First-principles data

crystal  space group  method  result
Mg10ZnIn6  P-31m  DFT (r2SCAN)  field gradient Vzz (Zn) -1.47 ×10²¹ V/m²; field gradient's asymmetry (Zn) 0.00; quadrupole coupling size (Zn) 4.34 MHz; highest NQR line (Zn) 1.30 MHz; field gradient Vzz (In) 8.01 ×10²¹ V/m²; field gradient's asymmetry (In) 0.90
Sr2ZnBi2  No. 72  r²SCAN+rVV10  field gradient Vzz (Sr) -1.50 ×10²¹ V/m²; field gradient's asymmetry (Sr) 0.86; quadrupole coupling size (Sr) 11.0 MHz; highest NQR line (Sr) 1.73 MHz; field gradient Vzz (Zn) 1.08 ×10²¹ V/m²; field gradient's asymmetry (Zn) 0.16
Sr2Ag4Zn  P21/m  DFT (r2SCAN)  field gradient Vzz (Zn) -1.82 ×10²¹ V/m²; field gradient's asymmetry (Zn) 0.44; quadrupole coupling size (Zn) 5.38 MHz; highest NQR line (Zn) 1.56 MHz
Ca3UO6  No. 148  DFT (r2SCAN)  field gradient Vzz (Ca) -2.39 ×10²¹ V/m²; field gradient's asymmetry (Ca) 0.31; quadrupole coupling size (Ca) 2.36 MHz; highest NQR line (Ca) 0.501 MHz
Pd2Pt2P  No. 37  DFT (r2SCAN)  field gradient Vzz (P) -1.30 ×10²¹ V/m²; field gradient's asymmetry (P) 0.71
Y2CuO4  No. 64  DFT (r2SCAN)  field gradient Vzz (Y) 4.16 ×10²¹ V/m²; field gradient's asymmetry (Y) 0.91; field gradient Vzz (Cu) -2.76 ×10²¹ V/m²; field gradient's asymmetry (Cu) 0.08; quadrupole coupling size (Cu) 14.7 MHz; highest NQR line (Cu) 7.34 MHz
Ni4AuN  C2/c  DFT (r2SCAN)  field gradient Vzz (N) -0.77 ×10²¹ V/m²; field gradient's asymmetry (N) 0.48; quadrupole coupling size (N) 0.379 MHz; highest NQR line (N) 0.330 MHz
Na5CoO2Se  No. 123  DFT (r2SCAN)  field gradient Vzz (Co) 6.42 ×10²¹ V/m²; field gradient's asymmetry (Co) 0.00; quadrupole coupling size (Co) 65.2 MHz; highest NQR line (Co) 14.0 MHz; field gradient Vzz (O) 0.51 ×10²¹ V/m²; field gradient's asymmetry (O) 0.00
TaMo2Cr  No. 99  DFT (r2SCAN)  field gradient Vzz (Ta) 3.15 ×10²¹ V/m²; field gradient's asymmetry (Ta) 0.00; quadrupole coupling size (Ta) 241 MHz; highest NQR line (Ta) 51.7 MHz; field gradient Vzz (Cr) -1.08 ×10²¹ V/m²; field gradient's asymmetry (Cr) 0.00
riotintoite (Al(SO4)(OH)·3H2O)  -  r²SCAN+rVV10  field gradient Vzz (Al) 0.74 ×10²¹ V/m²; field gradient's asymmetry (Al) 0.61; quadrupole coupling size (Al) 2.61 MHz; highest NQR line (Al) 0.738 MHz; field gradient Vzz (S) 2.12 ×10²¹ V/m²; field gradient's asymmetry (S) 0.85
ScRhP  No. 62  DFT (r2SCAN)  field gradient Vzz (P) -1.46 ×10²¹ V/m²; field gradient's asymmetry (P) 0.79
CrNiRuRh  No. 47  DFT (r2SCAN)  field gradient Vzz (Rh) 2.40 ×10²¹ V/m²; field gradient's asymmetry (Rh) 0.77